## TiN(001) on PbWO4(101) (scheelite structure)
r²SCAN+rVV10 results
remark: this method failed its lab check
work of separation: 0.63 J/m²
work of adhesion (at most twice the metal's surface energy): 0.63 J/m²
contact angle: 130 degrees

## Hf-terminated aluminium diboride-structured HfB2(0001) covered by Cu3Au(111)
r²SCAN+rVV10 results
work of separation: 4.26 J/m²
work of adhesion (at most twice the metal's surface energy): 3.26 J/m²
contact angle: 0 degrees
spacing: 2.31 Å

## cubic NiSi2(110)/rhombohedral CsGeI3(11-20) junction
r²SCAN+rVV10 results
remark: this method failed a lab check: work of separation
work of separation: 0.24 J/m²

## cubic GaAs(100)/rhombohedral CaCN2(01-12) junction
r²SCAN+rVV10 results
work of separation: 0.70 J/m²
shortest distance across: 2.11 Å
interface dipole: 1.49 eV

## cubic Cu2O(110)/cubic MgO(100) junction
r²SCAN+rVV10 results
work of separation: 0.93 J/m²
shortest distance across: 2.03 Å
interface dipole: 0.73 eV

## Ga2O3(11−20) (corundum type) covered by Rh(001)
r²SCAN+rVV10 results
remark: this method failed a lab check: a work of adhesion's change between two substrates
work of separation: 1.93 J/m²
work of adhesion (at most twice the metal's surface energy): 1.93 J/m²
contact angle: 112 degrees

## tetragonal MgGeP2(100)/hexagonal GaN(11-20) junction
r²SCAN+rVV10 results
work of separation: 1.63 J/m²
shortest distance across: 1.77 Å
interface dipole: 1.18 eV

## zircon-structured HfSiO4(100) covered by Cd(0001)
r²SCAN+rVV10 results
remark: this method failed a lab check: a work of adhesion's change between two substrates
work of separation: 0.48 J/m²
work of adhesion (at most twice the metal's surface energy): 0.48 J/m²
contact angle: 87 degrees

## rock salt-structured BaO(110) covered by Rh(111)
r²SCAN+rVV10 results
remark: this method failed a lab check: a work of adhesion's change between two substrates
work of separation: 1.34 J/m²
work of adhesion (at most twice the metal's surface energy): 1.34 J/m²
contact angle: 120 degrees

## I4/mmm TiH2(112) on Pnma GeSe(100)
r²SCAN+rVV10 results
remark: this method failed a lab check: work of separation
work of separation: 1.07 J/m²

## V-terminated 211 MAX-structured V2AlC(0001) covered by In(101)
r²SCAN+rVV10 results
work of separation: 3.14 J/m²
work of adhesion (at most twice the metal's surface energy): 1.03 J/m²
contact angle: 0 degrees
spacing: 2.33 Å

## Sn(100) on TiN(110) (rock salt structure)
r²SCAN+rVV10 results
work of separation: 1.99 J/m²
work of adhesion (at most twice the metal's surface energy): 1.19 J/m²
contact angle: 0 degrees
spacing: 2.29 Å